{"compound": "beta-ZnP2", "method": "DFT-HSE06", "assured m*_DOS,h (HSE06) [m_e]": 1.19}